Compound & Space group & Case & Method & Remark & Result \\
\hline
Hf & P6$_{3}$/mmc & B_i at the I2 fault lying in the (0001) plane & PBEsol on r²SCAN geometries & not checked against measurements & defect–fault interaction energy at the energetically preferred fault site, negative if attractive -0.442 eV \\
the reaction (Cp)* + O* → cyclo[CCHCHCHCH]* + OH* on Ru(10-11) & - & - & RPBE//rev-vdW-DF2 & not checked against measurements & Δ$_{r}$E for separately adsorbed species 0.64 eV \\
(010) facet of YF$_{3}$ & - & reaction Y* + 3 F* + CH3OH(g) → Y vacancy + YF2(OCH3)(g) + HF(g) at a top Y atom (originally bonded to 8 F), 1.66 nm² slab cell & rev-vdW-DF2//r²SCAN+rVV10 & r2SCAN+rVV10 missed its lab check on which materials etch & ΔE$_{overall}$ per atom removed 6.14 eV \\
a free-standing (011) film of 8 cation layers cut from polar orthorhombic (Pca21) Hf0.5Zr0.5O2 & - & polar axis c, Hf and Zr in alternate planes, with 4 H2O taken up on each face and 1 × (H⁺ taken off on the positive face and H⁺ added on the negative face) per 37 Å² cell & r²SCAN+rVV10 & not checked against measurements & interlayer separation Δz between cation planes 1 and 2 (plane 1 at the positive polar surface) 1.639 Å; interlayer separation Δz between cation planes 2 and 3 (plane 1 at the positive polar surface) 1.856 Å; interlayer separation Δz between cation planes 3 and 4 (plane 1 at the positive polar surface) 1.755 Å; interlayer separation Δz between cation planes 4 and 5 (plane 1 at the positive polar surface) 1.808 Å; interlayer separation Δz between cation planes 5 and 6 (plane 1 at the positive polar surface) 1.767 Å; interlayer separation Δz between cation planes 6 and 7 (plane 1 at the positive polar surface) 1.817 Å \\
B4 ZnO & - & Pd$_\text{Zn}$ center, M$_{tot}$ = 2 μ_B at q = +2, M$_{tot}$ = 3 μ_B at q = +1 & DD-r²SCAN & a lower electronic state was found; one vibration describes it poorly; from an extrapolated curve; such values missed their lab check & Huang-Rhys parameter for charge state +2, from the relaxed geometry of charge state +1 35 \\
Cl⁻ + SnCl$_{2}$(OH)⁺ ion-pair channel of gas-phase SnCl$_{3}$(OH) under electron impact & - & - & ωB97M-V//ωB97X-D3(BJ) & not checked against measurements & thermodynamic threshold energy at 0 K 8.50 eV \\
interstitial H in amorphous In-Ga-O with an In/Ga atomic ratio of 3/1 & - & site-averaged value & r²SCAN & a learned potential made the glass; not checked against measurements; the RPA puts such levels lower in energy; some of its traps are shallow in r2SCAN, and may ionise in a larger cell & (+/−) level's depth below the conduction band minimum -1.15 eV; energy separation E$_{C}$ − E$_{T}$ for the +1/-1 transition, each charge state having made any downhill hop -1.14 eV; (+1/-1) transition level below the conduction band minimum (only hydride configurations counted for charge -1) -1.39 eV \\
amorphous Ga-Zn mixed oxide with a molar Ga-to-Zn ratio of 1:2 & - & Ga atom (neighbours O at 1.86, 1.86, 1.87 and 1.89 Å; nearest metal Zn at 3.01 Å; 2.33 Å from the defect) at an O vacancy (charge +1; the missing O was bonded to 2 Ga and 1 Zn; nearest metals Zn at 1.8 Å, Ga at 1.9 Å, Ga at 2.3 Å, Zn at 2.8 Å and Ga at 3.4 Å) & HSE06 on r²SCAN geometries & a learned potential made the glass; it may ionize in a larger cell; this form is never the stable one in HSE06 & s-orbital spin population in the atom's PAW sphere 0.003 electrons; p-orbital spin population in the atom's PAW sphere 0.001 electrons; d spin density integrated over the atom's PAW sphere 0.001 electrons \\
the gas-phase ion-pair formation e⁻ + Se(SiMe3)Cl → SeCl⁻ + SiMe3⁺ + e⁻ & - & - & ωB97M-V//ωB97X-D3(BJ) & not checked against measurements & thermodynamic threshold energy at 0 K 7.07 eV \\
rock-salt MgO & - & Sb$_\text{Mg}$ center, net charge +1 per defect, number density 1 x 10^20/cm^3, scattering by free charge carriers excluded & PBEsol (partly with r²SCAN force constants) + T-matrix and Boltzmann transport & the same calculation in r2SCAN missed its lab check on dopants that give free carriers; the defect's scattering is probably a little low & phonon thermal conductivity k$_{ph}$ at room temperature for a Casimir length of 20 nm 15.4 W/(m·K); phonon thermal conductivity k$_{ph}$ at room temperature for a Casimir length of 100 nm 22.6 W/(m·K); phonon thermal conductivity k$_{ph}$ at room temperature for a Casimir length of 1000 nm 29.0 W/(m·K) \\
Σ = 33 (225) symmetric tilt boundary about the [1$\bar{1}$0] axis in fcc Rh & - & - & r²SCAN & a lower structure may exist & r$_{max}$ of interstitial sites (site centre to nearest nucleus) 2.12 Å \\
vitreous HfAl$_{2}$O$_{5}$ & - & reaction Al-O + NH3 → Al-NH2 + H-O of one molecule with one Al-O bond, one typical bond, r = 1.85 Å, θ(Al–O–Al) = 100°/131° to it, nearest neighbors of attacked Al: 5 O, of leaving O: 3 Al & r²SCAN+rVV10 & a learned potential made the glass; other bonds change too & ΔZPE of the pre-reaction complex (vs. free molecule + bare glass) 0.16 eV; zero-point contribution to the energy of reaction (referenced to the isolated molecule and pristine glass) 0.10 eV \\
single Cu adatom at an W-substituted B-type step of Cu(111), with every second edge atom replaced by W & - & - & transition-state theory on PBEsol & the same calculation in r2SCAN+rVV10 missed its lab check on barriers; the added element's arrangement is assumed & hopping rate per path for step descent at 25 °C 7.5e+08 s⁻¹; hopping rate per path for step descent at 100 °C 3.8e+09 s⁻¹; hopping rate per path for step descent at 250 °C 2.4e+10 s⁻¹; hopping rate per path for step descent at 400 °C 6.7e+10 s⁻¹ \\
hydrolysis of the Si-H bond of SiH(GeH$_{3}$)$_{2}$-H (SiGe cluster model) in water & - & direct pathway with no adduct intermediate, in pure water, 3 extra water molecules treated explicitly & ωB97M-V/C-PCM//B3LYP-D4 & this method missed its lab check; the change with temperature is unreliable & log10 of the reaction rate per bond in 1/s from the Eyring equation for pure water at 80 °C -9.0; log10 of the reaction rate per bond in 1/s from the Eyring equation for pure water at 160 °C -6.6 \\
a-Al$_{2}$O$_{3}$ with a surface OH coverage of 7.2 per nm² & - & tricarbonyl(cycloheptatriene)molybdenum adsorbed on a full inhibitor layer of aniline (bound by aniline + OH* → C6H6N* + H2O; 4.5 per nm²), less one molecule per cell,, A = 1.11 nm², P = 10 Pa & transition-state theory on ωB97M-V//r²SCAN+rVV10 & not checked against measurements; one patch of a glass that a learned potential made; the slab has a lower form; with estimated vibrations & log10(θ) at adsorption-desorption equilibrium for the intact molecule, 250 °C, reactions ignored -7.3 \\
aqueous conversion of [Ag(NO3)(H2O)3] (distorted tetrahedral, singlet, ligand bound by 1 O) to [Ag(NO3)(H2O)] (linear, singlet, ligand bound by 1 O) & - & balanced by liquid water; ligand, in any protonation state: nitrate & LC-ωPBE-D3(BJ)/SMD//B3LYP-D4 with no outer waters & not checked against measurements & standard free energy change ΔG° at 25 °C -12.3 kJ mol⁻¹ \\